DFT results

Q: What does ωB97M-V/C-PCM//B3LYP-D4 give for the aqueous oxidation of the Si-H bond of Si-H on the dimer of a nine-atom cage cut from Si(100) and capped with H (a cluster model of silicon) by H2SO5 (3 further explicit waters, etchant at 1 mol/L, its parts already together, one-step oxidation) (remark: this method missed its lab check; probably too high, as this functional overestimates saddles with a long O-O bond)?
A: The relative Gibbs energy of the TS referenced to separated reactants (Si-O forms, H-O forms, Si-H breaks, O-O breaks, H transfers, 25 °C) is 146.1 kJ mol⁻¹.

Task: estimate the ωB97X-D3(BJ) result for the transition state for the gas-phase protolysis reaction MoOCl₂I₂ + HI → MoOClI₃ + HCl (singlet path).
Answer: modulus of the imaginary frequency ω‡ 341 cm^-1 and Hirshfeld partial charge summed over the first reactant's atoms -0.11 e